1. W (110), bare, reaction Mo(NMe2)4 → Mo(NMe2)3* + NMe2* (Mo(NMe2)4 = tetrakis(dimethylamido)molybdenum) at a full inhibitor layer of aniline (bound by aniline → C6H6N* + ½ H2; 2.0 per nm²), less one molecule per cell,, in-plane cell area 1.48 nm², pressure of the gas 10 Pa: transition-state theory on r2SCAN+rVV10 (remark: not checked against measurements; with estimated vibrations) activation energy for reaction out of the adsorbed state from the Arrhenius equation at 250 °C 0.14 eV, lg(A/s⁻¹) for the forward reaction of the adsorbed reactant, T = 250 °C 13.1, log10(k/s⁻¹) from the adsorbed state at 250 °C 11.7, base-10 logarithm of the reverse rate coefficient in s⁻¹ at 250 °C 5.3, log10 γ (γ = reaction probability per collision) at 250 °C 0.0
2. clean TiN (100) facet, reaction [C2H3O2]* + Mo(NtBu)2(NMe2)2 → NMe2* + [C2H3O2]Mo(NtBu)2(NMe2)* (Mo(NtBu)2(NMe2)2 = bis(tert-butylimido)bis(dimethylamido)molybdenum) at a full inhibitor layer of acetic acid (bound by AcOH → C2H3O2* + ½ H2; 5.6 per nm²), in-plane cell area 1.78 nm², pressure of the gas 10 Pa: transition-state theory on optB88-vdW//r2SCAN+rVV10 (remark: not checked against measurements; from a constrained structure, not a true saddle; its electronic state is in doubt; with estimated vibrations) activation energy for reaction out of the adsorbed state from the Arrhenius equation at 250 °C 3.91 eV, log10(k/s⁻¹) from the adsorbed state at 250 °C -29.1
3. amorphous Si3N4 with 4.3 NH2 and 4.3 NH per nm², reaction Ru(tmm)(CO)3 → Ru(tmm)(CO)2* + CO (Ru(tmm)(CO)3 = tricarbonyl(trimethylenemethane)ruthenium) at a full inhibitor layer of dichlorodimethylsilane (bound by SiMe2Cl2 + H* → SiC2H6Cl* + HCl; 2.6 per nm²), less one molecule per cell,, 1.16 nm² cell, gas at 10 Pa: transition-state theory on HSE06-D3(BJ)//r2SCAN+rVV10 (remark: not checked against measurements; an unconfirmed saddle; its edge-sharing tetrahedra may be unusually reactive; one patch of a glass that a learned potential made; the slab has a lower form; with estimated vibrations) activation energy for reaction out of the adsorbed state from the Arrhenius equation at 250 °C 1.83 eV, log10(k/s⁻¹) from the adsorbed state at 250 °C -4.2, base-10 logarithm of the reverse rate coefficient in s⁻¹ at 250 °C 7.1, log10 γ (γ = reaction probability per collision) at 250 °C -16.9
4. methylated amorphous SiO2 with 2.8 Si-CH3/nm² and 1.4 OH/nm² (model of SiOCH), reaction O-H* + BuCHCH2 → O-(BuCHCH2·H)* (BuCHCH2 = 1-hexene), in-plane cell area 1.45 nm², pressure of the gas 10 Pa: transition-state theory on ωB97M-V//r2SCAN+rVV10 (remark: r2SCAN+rVV10 missed its lab check on sticking probabilities; one patch of a glass that a learned potential made; the slab may have a lower form) activation energy for reaction out of the adsorbed state from the Arrhenius equation at 250 °C 1.93 eV, log10(k/s⁻¹) from the adsorbed state at 250 °C -7.0, base-10 logarithm of the reverse rate coefficient in s⁻¹ at 250 °C -9.1, log10 γ (γ = reaction probability per collision) at 250 °C -18.4
5. W native oxide, modeled as a-WO3 with 4.1 OH/nm², reaction Ru(cymene)(chd) → Ru(cymene)* + chd (Ru(cymene)(chd) = (1,3-cyclohexadiene)(p-cymene)ruthenium), in-plane cell area 1.46 nm², pressure of the gas 10 Pa: transition-state theory on optB88-vdW//r2SCAN+rVV10 (remark: r2SCAN+rVV10 missed its lab check on sticking probabilities; a lower path may exist; an electron probably moves on adsorption; an upper limit; from a constrained structure, not a true saddle; one patch of a glass that a learned potential made; the adsorbed molecule is an ion; with estimated vibrations) activation energy for reaction out of the adsorbed state from the Arrhenius equation at 250 °C 1.74 eV, log10(k/s⁻¹) from the adsorbed state at 250 °C -3.2
6. a-HfO2 (6.7 OH/nm²), reaction O-H* + HfCl4 → O-HfCl3* + HCl at a full inhibitor layer of bis(dimethylamino)dimethylsilane (bound by SiMe2(NMe2)2 + H* → SiC4H12N* + C2H7N; 1.7 per nm²), less one molecule per cell,, in-plane cell area 1.19 nm², pressure of the gas 10 Pa: transition-state theory on rev-vdW-DF2//r2SCAN+rVV10 (remark: not checked against measurements; from a constrained structure, not a true saddle; one patch of a glass that a learned potential made; the true top may be higher; with estimated vibrations) activation energy for reaction out of the adsorbed state from the Arrhenius equation at 250 °C 0.75 eV, log10(k/s⁻¹) from the adsorbed state at 250 °C 5.9, log10 γ (γ = reaction probability per collision) at 250 °C 0.0
7. bare Ru(0001), reaction Ru(EtCp)2 → C14H17Ru* + H* (by C-H scission; Ru(EtCp)2 = bis(ethylcyclopentadienyl)ruthenium) at a full inhibitor layer of 1,2-ethanedithiol (bound by ethanedithiol → C2H5S2* + ½ H2; 3.2 per nm²), 1.57 nm² cell, gas at 10 Pa: transition-state theory on r2SCAN+rVV10 (remark: not checked against measurements; the inhibitors move aside, over an unknown barrier; with estimated vibrations) activation energy for reaction out of the adsorbed state from the Arrhenius equation at 250 °C 0.90 eV, lg(A/s⁻¹) for the forward reaction of the adsorbed reactant, T = 250 °C 12.8, log10(k/s⁻¹) from the adsorbed state at 250 °C 4.2, log10 γ (γ = reaction probability per collision) at 250 °C -7.5
8. a-Al2O3 (7.2 OH/nm²), reaction [C2H5O]* + Ru(tmm)(CO)3 → [C2H5O]Ru(tmm)(CO)2* + CO (Ru(tmm)(CO)3 = tricarbonyl(trimethylenemethane)ruthenium) at a full inhibitor layer of ethanol (bound by EtOH + OH* → C2H5O* + H2O; 5.4 per nm²), less one molecule per cell,, in-plane cell area 1.11 nm², pressure of the gas 10 Pa: transition-state theory on rev-vdW-DF2//r2SCAN+rVV10 (remark: not checked against measurements; a spectator ligand has slipped on or left its metal; from a constrained structure, not a true saddle; one patch of a glass that a learned potential made; the slab has a lower form; the true top may be higher; with estimated vibrations) activation energy for reaction out of the adsorbed state from the Arrhenius equation at 250 °C 2.42 eV, log10(k/s⁻¹) from the adsorbed state at 250 °C -10.2, log10 γ (γ = reaction probability per collision) at 250 °C -22.4
9. bare Mo(110), reaction Ru(EtCp)2 → C14H17Ru* + H* (by C-H scission; Ru(EtCp)2 = bis(ethylcyclopentadienyl)ruthenium) at a full inhibitor layer of butanal (bound by butanal → C4H7O* + ½ H2; 5.9 per nm²), 1.54 nm² cell, gas at 10 Pa: transition-state theory on optB88-vdW//r2SCAN+rVV10 (remark: not checked against measurements; a higher saddle may lie on the way; the inhibitors move aside, over an unknown barrier; with estimated vibrations) activation energy for reaction out of the adsorbed state from the Arrhenius equation at 250 °C 2.87 eV, log10(k/s⁻¹) from the adsorbed state at 250 °C -14.8, base-10 logarithm of the reverse rate coefficient in s⁻¹ at 250 °C 7.4, log10 γ (γ = reaction probability per collision) at 250 °C -26.6
10. Cu (111), bare, reaction AlMe3 → AlMe2* + Me* (AlMe3 = trimethylaluminium) at a full inhibitor layer of acetic acid (bound by AcOH → C2H3O2* + ½ H2; 6.7 per nm²), less one molecule per cell,, in-plane cell area 1.48 nm², pressure of the gas 10 Pa: transition-state theory on optB88-vdW//r2SCAN+rVV10 (remark: not checked against measurements; from a constrained structure, not a true saddle; the inhibitors move aside, over an unknown barrier; the true top may be higher; with estimated vibrations) activation energy for reaction out of the adsorbed state from the Arrhenius equation at 250 °C 0.88 eV, log10(k/s⁻¹) from the adsorbed state at 250 °C 4.6, base-10 logarithm of the reverse rate coefficient in s⁻¹ at 250 °C -4.2, log10 γ (γ = reaction probability per collision) at 250 °C -3.1
11. amorphous Ta2O5 surface with 4.7 OH groups per nm² on which MoCl5 has dissociated into adsorbed MoCl4 and Cl (one O atom moves from the surface to Mo as the product relaxes), reaction MoOCl4* + H2 → MoHOCl3* + HCl, in-plane cell area 1.27 nm², pressure of the gas 10 Pa: transition-state theory on HSE06-D3(BJ)//r2SCAN+rVV10 (remark: not checked against measurements; one patch of a glass that a learned potential made; the precursor's own reaction is doubtful; the reference surface relaxed to a lower form; the slab has a lower form) activation energy for reaction out of the adsorbed state from the Arrhenius equation at 250 °C 1.19 eV, log10(k/s⁻¹) from the adsorbed state at 250 °C -1.4, base-10 logarithm of the reverse rate coefficient in s⁻¹ at 250 °C 8.6, Arrhenius activation energy for product desorption into the gas phase at 250 °C 0.39 eV, log10 of the first-order rate constant for desorption of the gaseous product in s⁻¹ at 250 °C 11.4, log10 γ (γ = reaction probability per collision) at 250 °C -13.6
12. a-TiO2 (4.1 OH/nm²), reaction O-H* + MoCl5 → O-MoCl4* + HCl at a full inhibitor layer of acetic acid (bound by AcOH + OH* → C2H3O2* + H2O; 4.1 per nm²), less one molecule per cell,, in-plane cell area 1.46 nm², pressure of the gas 10 Pa: transition-state theory on HSE06-D3(BJ)//r2SCAN+rVV10 (remark: not checked against measurements; from a constrained structure, not a true saddle; one patch of a glass that a learned potential made; with estimated vibrations) activation energy for reaction out of the adsorbed state from the Arrhenius equation at 400 °C 0.08 eV, log10(k/s⁻¹) from the adsorbed state at 400 °C 12.6, log10 γ (γ = reaction probability per collision) at 400 °C 0.0
13. bare Co(0001), reaction Ru(EtCp)2 → C14H17Ru* + H* (by C-H scission; Ru(EtCp)2 = bis(ethylcyclopentadienyl)ruthenium) at a full inhibitor layer of (dimethylamino)trimethylsilane (bound by SiMe3(NMe2) → SiC5H14N* + ½ H2; 2.0 per nm²), 1.47 nm² cell, gas at 10 Pa: transition-state theory on optB88-vdW//r2SCAN+rVV10 (remark: not checked against measurements; the inhibitors move aside, over an unknown barrier; with estimated vibrations) activation energy for reaction out of the adsorbed state from the Arrhenius equation at 250 °C 0.98 eV, log10(k/s⁻¹) from the adsorbed state at 250 °C 3.7, base-10 logarithm of the reverse rate coefficient in s⁻¹ at 250 °C 8.1, log10 γ (γ = reaction probability per collision) at 250 °C -5.0
14. Cu2O(100) with 5.6 bridging OH/nm² (model of native copper oxide), reaction O-H* + HfCl4 → O-HfCl3* + HCl at a full inhibitor layer of butanethiol (bound by BuSH + OH* → C4H9S* + H2O; 5.6 per nm²), less one molecule per cell,, in-plane cell area 1.43 nm², pressure of the gas 10 Pa: transition-state theory on r2SCAN+rVV10 (remark: not checked against measurements; with estimated vibrations) activation energy for reaction out of the adsorbed state from the Arrhenius equation at 250 °C 0.75 eV, lg(A/s⁻¹) for the forward reaction of the adsorbed reactant, T = 250 °C 12.2, log10(k/s⁻¹) from the adsorbed state at 250 °C 4.9, base-10 logarithm of the reverse rate coefficient in s⁻¹ at 250 °C 11.4, log10 γ (γ = reaction probability per collision) at 250 °C -8.7